Simulation summary

formula, space group, system, theory, remark, result
tetragonal Li6NI2Br, "I4/m, #87", -, r²SCAN, -, zz component of the Br electric-field-gradient tensor in its principal axis system 0.055 ×10²¹ V/m²; electric field gradient asymmetry η at the bromine nucleus 0.00; unsigned quadrupole coupling constant (QCC) of Br 0.413 MHz; highest Br NQR frequency 0.206 MHz
monoclinic Pb3BiV3O12, "Cc, #9", structure from r2SCAN relaxation, "G0W0 from r2SCAN, plus r2SCAN's shift by spin-orbit coupling", -, calculated smallest direct gap 4.05 eV
Cs2CoPu3O12, P-1, -, r2SCAN+U, -, magnetization M 0.50 μ_B/atom
Bi2Se2S, R3m, -, r2SCAN with spin–orbit coupling, "The undoped crystal's own electrons and holes change the coefficient by 10 μV/K or more up to 10¹⁸ per cm³ at 300 K, up to 10¹⁹ at 600 K and up to 10²⁰ at 900 K, and the second set's often at heavier doping and lower temperature too. Those values, of which some even have their sign reversed, hang on the gap, and on giving electrons and holes the same relaxation time. r2SCAN usually makes a gap too narrow. HSE06 gives these bands a gap of 0.38 eV", undoped Seebeck coefficient at 900 K -58 uV/K
orthorhombic Cr2Pd6Cu, "Fmmm, #69", -, r2SCAN with spin–orbit coupling, -, Cr orbital magnetic moment (spin quantization axis along b) 0.009 μB; orbital moment of Cr for c-axis magnetisation 0.025 μB
orthorhombic VCo2Pt6, "Fmmm, #69", -, r2SCAN with spin–orbit coupling, -, orbital moment of Co for c-axis magnetisation 0.015 μB; orbital moment of Co for a-axis magnetisation 0.018 μB
rhombohedral K6OCl3, "R-3c, #167", -, HSE, -, calculated energy band gap 0.77 eV
orthorhombic Ni(O2)F, "C2221, #20", -, r2SCAN+U, -, square root of the per-axis mean-square displacement (MSD) of Ni at 0 K 0.044 Å; square root of the per-axis mean-square displacement (MSD) of O at 0 K 0.058 Å; square root of the per-axis mean-square displacement (MSD) of F at 0 K 0.059 Å
tetragonal NiPtZn2, "P4/mmm, #123", -, r²SCAN, -, zz component of the Pt electric-field-gradient tensor in its principal axis system 16.9 ×10²¹ V/m²; electric field gradient asymmetry η at the platinum nucleus 0.00
rhombohedral MgMnO2, "R-3m, #166", -, r²SCAN, -, paramagnetic Curie temperature θp -320 K
hexagonal Sc3IrCu2Al3, "P-62m, #189", 193Ir Mössbauer spectrum, r²SCAN, -, quadrupole splitting ΔEQ of Ir -2.74 mm/s; zz component of the Ir electric-field-gradient tensor in its principal axis system -17.8 ×10²¹ V/m²; electric field gradient asymmetry η at the iridium nucleus 0.00
monoclinic NiAuI4, "C2/m, #12", -, r2SCAN+U+rVV10, -, electronic density of states N(EF) with SO coupling 0.29 per eV per atom